Computed values

Q: What does r2SCAN meta-GGA give for ordered PbZr$_{0.5}$Ti$_{0.5}$O$_3$ (Cm, #8) (-4.5% biaxial strain in the (010) plane) (remark: without LO-TO splitting)?
A: The maximum zone-center phonon frequency (no LO-TO splitting) is 832 cm⁻¹.

Task: estimate the r2SCAN meta-GGA result for PtGe$_2$ (platinum digermanide) (Pnnm, #58) (+3.6% uniaxial strain along [001], other dimensions held).
Answer: average DOS within approximately ±0.2 eV of the Fermi level 0.412 states/eV per atom, strain energy E$_s$ 7.060 meV/atom and σ$_{uniaxial}$ (tensile > 0) 3.246 GPa

Q: What does GW (G₀W₀@r²SCAN) give for ordered Mg$_{0.5}$Cd$_{0.5}$S$_{0.75}$Se$_{0.25}$ (P3m1, #156)?
A: The computed lowest direct bandgap is 2.713 eV.

Q: What does DFT (PBEsol) give for BeCsBr$_2$Cl (Cmc2$_1$, #36)?
A: The average high-frequency dielectric constant is 2.857 and the mean long-wavelength refractive index is 1.690.

Q: What does r2SCAN meta-GGA give for LaBiInS4Cl (Cm)?
A: The mean interatomic distance between bismuth and its 3 nearest neighbouring atoms is 2.666 Å and the mean interatomic distance between lanthanum and its 3 nearest neighbouring atoms is 2.869 Å.

Task: estimate the DFT (PBEsol) result for ordered ZrRhAs$_{0.5}$P$_{0.5}$ (P$\bar{4}$m2, #115).
Answer: softest optical mode frequency at q = 0 (negative if unstable) 132.8 cm⁻¹, average high-frequency dielectric constant 16.35 and mean long-wavelength refractive index 4.043

Q: What does DFT-LDA give for WZn$_3$N$_4$ (I$\bar{4}$2m, #121) (remark: doubtful)?
A: The harmonic average of the effective mass of holes over crystal directions is 0.839 m₀.

Q: What does HSE06 hybrid DFT give for InCu$_4$Sr (F$\bar{4}$3m, #216) (remark: doubtful: it includes the strain energy of another functional's geometry)?
A: The ΔE$_f$ is -0.11 eV/atom.

Q: What does rMS-RPBEl give for Ni$_2$Y$_2$Mg (Immm, #71) (at 1.5 GPa)?
A: The average volume per atom is 19.8 Å^3/atom.

Q: What does r2SCAN meta-GGA give for YNbN2 (P63/mmc) (+4.5% biaxial strain in the (0001) plane, other dimensions held)?
A: The softest optical mode frequency at q = 0 (negative if unstable) is 98.96 cm⁻¹.

Task: estimate the DFT-LDA result for MnCo3 (Pm-3m).
Answer: softest optical mode frequency at q = 0 (negative if unstable) 232.2 cm⁻¹

Q: What does DFT-LDA give for BiZnTi (I4/mmm, #139) (remark: without LO-TO splitting)?
A: The maximum zone-center phonon frequency (no LO-TO splitting) is 269 cm⁻¹.

Q: What does HSE06 hybrid DFT give for Ba2CdF6 (P-3m1) (on the lattice of Ba2MgF6)?
A: The computed band gap is 7.55 eV.

Q: What does HISS give for Ru$_2$Mo$_3$Cr (R$\bar{3}$m, #166)?
A: The computed band gap is 0.00 eV.

Task: estimate the rVV10 result for SiGe3S6Se2 (P1) (remark: doubtful: it relaxed to a cell whose proportions differ from the given one's by over 8%).
Answer: harmonic average of the effective mass of holes over crystal directions 1.460 m₀, Voigt–Reuss–Hill shear modulus 7.52 GPa, modulus of elasticity (Hill average) 19.83 GPa, maximum zone-centre phonon frequency ω$_{max}$ of the modelled cell 512.3 cm⁻¹, energy relative to the composition-weighted average of Si$_2$S$_3$Se and Ge$_2$S$_3$Se in their Cm forms 2.185 meV/atom and ν$_H$ 0.318

Task: estimate the HSE06 hybrid DFT result for CsPbBr$_3$ (cesium lead tribromide) (R$\bar{3}$c, #167) (+3% biaxial strain in the (0001) plane).
Answer: computed band gap 2.61 eV